First-principles data

## AuAg (space group R-3m), neutral Ag vacancy, 32-atom cell
PBE results
mean outward shift of the defect site's first shell of neighbours: -0.038 Å
largest shift of a host atom: 0.044 Å

## GeSi2N4 (space group Pm), neutral Ge vacancy (V_Ge) (site 2 of 2), 28 atoms/cell
LDA results
mean outward shift of the defect site's first shell of neighbours: -0.020 Å
largest shift of a host atom: 0.191 Å

## SnSi3Ge4 (space group P-43m), neutral Ge vacancy, 32-atom cell
r2SCAN results
mean outward shift of the defect site's first shell of neighbours: -0.430 Å
largest shift of a host atom: 1.549 Å

## C15 LaRu2 (space group Fd-3m), neutral antisite Ru on the La sublattice (Ru_La), 24 atoms/cell
LDA results
mean outward shift of the defect site's first shell of neighbours: -0.134 Å
largest shift of a host atom: 0.186 Å

## MgSnN2 (space group P-6m2), neutral N vacancy (V_N) (next to 2 Mg and 3 Sn), 32 atoms/cell
PBE results
mean outward shift of the defect site's first shell of neighbours: 0.004 Å
largest shift of a host atom: 0.084 Å

## Cu7Ni (space group Fm-3m), neutral Ni vacancy (V_Ni), 32 atoms/cell
PBEsol results
mean outward shift of the defect site's first shell of neighbours: -0.017 Å
largest shift of a host atom: 0.017 Å

## ZrTi3O8 (space group C222), neutral Ti vacancy (site 1 of 2), 36-atom cell
PBE results
mean outward shift of the defect site's first shell of neighbours: 0.363 Å
largest shift of a host atom: 1.405 Å

## Nb2CN (space group Imm2), neutral N vacancy (V_N), 32 atoms/cell
PBE results
mean outward shift of the defect site's first shell of neighbours: 0.043 Å
largest shift of a host atom: 0.047 Å